Simulation summary

Sr2TiFeO6 (space group #225)
functional: r²SCAN
remark: doubtful: the run may have ended in a false, metastable or unconverged electronic or spin state
formation energy: -2.8 eV per atom

CdI2-type HfSe2, +1.6% (0001) biaxial strain, out-of-plane dimension fixed
functional: PBE+D3(BJ)
⟨d_NN⟩: 2.680 Å
shortest Hf–neighbor distance in the first coordination shell: 2.680 Å
maximum first-shell bond length around hafnium: 2.680 Å

Tm2FeCo3Ge4 (space group #115)
functional: GGA-PBE
volume: 16 Å³/atom

gamma-TiFeH2 (space group #65)
functional: GGA-PBEsol
average DOS within approximately ±0.4 eV of the Fermi level: 0.594 states/eV per atom
largest local spin magnetic moment μ_spin: 1.089 Bohr magnetons

Sr3LaTaAl3O12 (space group Amm2)
functional: PW91
remark: doubtful: it includes the strain energy of another functional's geometry
formation energy: -3.0 eV per atom

KBiCl4, 2D sheet
functional: GGA-PBEsol
⟨d_NN⟩: 2.759 Å
geometric thickness (center to center of the outermost atoms): 3.005 Å
unit cell dimension a: 4.160 Å
average distance from the K site to its 6 nearest neighbors: 3.120 Å

SnGe2Se3 (space group #8), +4.5% [001]/[010] shear strain
functional: GW (G0W0 from PBE)
remark: doubtful: the step to a band edge, which was taken from another method's bands, may not hold here
calculated energy band gap: 0.2 eV

CsPbBrCl2 perovskite (space group #123), -2% (100) biaxial strain
functional: r²SCAN
lattice parameter c: 5.840 Å
ρ: 4.412 g/cm3
⟨d_NN⟩: 3.060 Å
shortest Cl–neighbor distance in the first coordination shell: 2.776 Å
maximum first-shell bond length around chlorine: 2.850 Å
out-of-plane strain normal to (100): 0.619 %

ordered W0.5Mo0.5O3, 2D sheet, in-plane ε_xx = ε_yy = +3%
functional: PET-OMat-S (machine-learned potential)
total energy per atom referenced to zero strain: 21.91 meV atom⁻¹
mean normal membrane stress (tension positive): 5.718 N/m

W2Re2S5Se3 (space group P3m1)
functional: vdW-DF-cx
average DOS within approximately ±0.4 eV of the Fermi level: 0.436 states/eV per atom
spin polarisation near the Fermi level: 6.05 %
largest local spin magnetic moment μ_spin: 0.161 Bohr magnetons

SnSi7 (space group P-43m), -0.5% biaxial strain in the (001) plane
functional: GGA-PBE
volume: 22 Å³/atom

HfTi2Nb2N5 (space group #166)
functional: PET-MAD-S 1.6 (machine-learned potential)
elastic tensor component C44: 170.7 GPa